Calculated properties

[DFT-LDA] 2H-MoS2 (space group P63/mmc), neutral S vacancy, under +1.5% of biaxial strain in the (0001) plane, 24-atom cell, S-rich (remark: doubtful: it includes the strain energy of another functional's geometry): energy of formation = 3.71 eV
[GGA-PBE] orthorhombic La₂Au₃Sb (space group No. 25), neutral missing Sb atom (VSb), biaxial ε∥ = +1%, (001) plane in the ordered lattice's basis, cell size 24 atoms, μi at pure-element values: energy of formation = 1.67 eV
[GGA-PBEsol] hexagonal TaNb₄N₅ (space group No. 187), neutral missing Ta atom (VTa), 40-atom host supercell, chemical potentials taken from the elemental phases: energy of formation = 3.92 eV
[PBE+D3(BJ)] monoclinic Sb₂AsS₂ (space group No. 12), neutral missing Sb atom (VSb) (5-fold site), 30-atom host supercell, chemical potentials taken from the elemental phases: energy of formation = 2.53 eV
[DFT-LDA] monoclinic Ti₄Si₃Ge (space group No. 10), neutral missing Si atom (VSi) (site 2 of 3), 32-atom host supercell, chemical potentials taken from the elemental phases (remark: doubtful: it includes the strain energy of another functional's geometry): energy of formation = 2.13 eV
[DFT-LDA] tetragonal zinc telluride (ZnTe) (space group No. 119), neutral Zn antisite on the Te site (ZnTe), -1% biaxial (001) strain, 32-atom supercell, Te-rich conditions (remark: doubtful: it includes the strain energy of another functional's geometry): energy of formation = 4.05 eV
[r²SCAN+rVV10] half-Heusler MgAuSn (space group F-43m), neutral Sn vacancy, 24-atom cell, from the pure elements (remark: doubtful: it includes the strain energy of another functional's geometry): energy of formation = 1.98 eV
[PET-OMat-S (machine-learned potential)] K4ZnP2 (space group R-3m), neutral Zn vacancy, under +1% of biaxial strain in the (0001) plane, 28-atom cell, from the pure elements: energy of formation = 2.00 eV
[DFT-LDA] trigonal Si₂CGe (space group No. 156), neutral missing Si atom (VSi) (site 3 of 6), 36-atom host supercell, chemical potentials taken from the elemental phases (remark: doubtful: it includes the strain energy of another functional's geometry): energy of formation = -1.21 eV
[PET-OMat-S (machine-learned potential)] FeB-type hafnium monosilicide, neutral native Si interstitial (Siᵢ), supercell size: 32 atoms, chemical potential limit: Hf-rich: energy of formation = 5.92 eV
[DFT-LDA] Cd2SSe (space group Cm), neutral S interstitial, 36-atom cell, from the pure elements (remark: doubtful: it includes the strain energy of another functional's geometry): energy of formation = 0.67 eV
[GGA-PBEsol] rhombohedral Cd₂PCl (space group No. 160), neutral Cd antisite on the P site (CdP), 28-atom host supercell, chemical potentials taken from the elemental phases: energy of formation = 1.13 eV
[RPBE] trigonal InAl₅P₆ (space group No. 156), neutral missing P atom (VP) (site 2 of 6), 48-atom host supercell, chemical potentials taken from the elemental phases (remark: doubtful: it includes the strain energy of another functional's geometry): energy of formation = 3.79 eV
[PBE+D3(BJ)] rhombohedral Ge₃Si₃N₈ (space group No. 166), neutral Ge antisite on the Si site (GeSi) (4-fold site), 28-atom host supercell, chemical potentials taken from the elemental phases (remark: doubtful: it includes the strain energy of another functional's geometry): energy of formation = 1.85 eV
[r2SCAN meta-GGA] rhombohedral Al₂PAs (space group No. 160), neutral missing Al atom (VAl) (next to 1 As and 3 P), 28-atom host supercell, chemical potentials taken from the elemental phases (remark: doubtful: it includes the strain energy of another functional's geometry): energy of formation = 5.42 eV
[r2SCAN meta-GGA] cubic ZnCr₂Se₄ (space group No. 227), neutral missing Cr atom (VCr), 28-atom host supercell, chemical potentials taken from the elemental phases: energy of formation = 4.25 eV
[GGA-PBE] tetragonal Hf₂Au (space group No. 139), neutral missing Hf atom (VHf), -0.75% biaxial (001) strain, 27-atom supercell, Hf-rich conditions (remark: doubtful: it includes the strain energy of another functional's geometry): energy of formation = 3.26 eV
[GGA-PBE] monoclinic SnSi₄C₅ (space group No. 8), neutral C antisite on the Si site (CSi) (site 1 of 4), 30-atom host supercell, chemical potentials taken from the elemental phases (remark: doubtful: it includes the strain energy of another functional's geometry): energy of formation = 3.32 eV
[RPBE] tetragonal SnSi₅ (space group No. 119), neutral Si antisite on the Sn site (SiSn), supercell size: 30 atoms, chemical potential limit: Si-rich (remark: doubtful: it includes the strain energy of another functional's geometry): energy of formation = -0.11 eV
[r2SCAN meta-GGA] trigonal WVS₃Se (space group No. 156), neutral missing vanadium atom (Va_V), 24-atom host supercell, chemical potentials taken from the elemental phases (remark: doubtful: it includes the strain energy of another functional's geometry): energy of formation = 5.90 eV
[r2SCAN meta-GGA] tetragonal SiS2 (space group I-42d), neutral S vacancy, 24-atom cell, Si-rich: energy of formation = 1.41 eV
[PET-OMAD-S (machine-learned potential)] TiSi (space group Cmmm), neutral Ti vacancy, 32-atom cell, Ti-rich: energy of formation = 1.20 eV
[PET-OMat-S (machine-learned potential)] trigonal Nb₂S₃Te (space group No. 156), neutral Te antisite on the S site (TeS) (site 3 of 3), 24-atom host supercell, chemical potentials taken from the elemental phases (remark: doubtful: it includes the strain energy of another functional's geometry): energy of formation = 1.35 eV
[PET-OMat-S+D3(BJ) (machine-learned potential)] trigonal SnSi₃C₄ (space group No. 156), neutral missing Sn atom (VSn), biaxial ε∥ = -1.5%, (0001) plane in the ordered lattice's basis, cell size 32 atoms, μi at pure-element values: energy of formation = 3.75 eV
[PET-OMat-S (machine-learned potential)] CrB-type YbSi, neutral interstitial Ar atom (Arᵢ), supercell size: 32 atoms, chemical potential limit: Yb-rich: energy of formation = 4.30 eV
[GGA-PBEsol] rhombohedral ZnSnAsSb (space group No. 160), neutral As antisite on the Sn site (AsSn), 28-atom host supercell, chemical potentials taken from the elemental phases: energy of formation = 0.65 eV
[GGA-PBEsol] trigonal In₃GaAl₂Sb₆ (space group No. 156), neutral In antisite on the Sb site (InSb) (next to 4 Al), 36-atom host supercell, chemical potentials taken from the elemental phases (remark: doubtful): energy of formation = 1.79 eV
[WC] trigonal Mg₃CdZn₂O₆ (space group No. 156), neutral Zn antisite on the Mg site (ZnMg) (site 2 of 3), 36-atom host supercell, chemical potentials taken from the elemental phases (remark: doubtful: it includes the strain energy of another functional's geometry): energy of formation = 2.43 eV
[DFT-LDA] trigonal In₃Al₃P₂Sb₄ (space group No. 156), neutral missing P atom (VP) (site 2 of 2), 36-atom host supercell, chemical potentials taken from the elemental phases (remark: doubtful: it includes the strain energy of another functional's geometry): energy of formation = 2.79 eV
[SevenNet-l3i5 (machine-learned potential)] TaMoCN (space group P3m1), neutral N vacancy, 36-atom cell, from the pure elements: energy of formation = 1.53 eV
[GGA-PBE] trigonal copper gallium disulfide (CuGaS₂) (space group No. 156), neutral missing Cu atom (VCu), referenced to the elemental phases, 36 atoms per supercell, biaxial ε∥ = -4.5% in (0001): energy of formation = -0.21 eV
[SevenNet-0 (machine-learned potential)] trigonal ScGeBi₃Te₇ (space group No. 156), neutral missing Te atom (VTe) (site 7 of 7), 36-atom host supercell, chemical potentials taken from the elemental phases (remark: doubtful: it includes the strain energy of another functional's geometry): energy of formation = 1.85 eV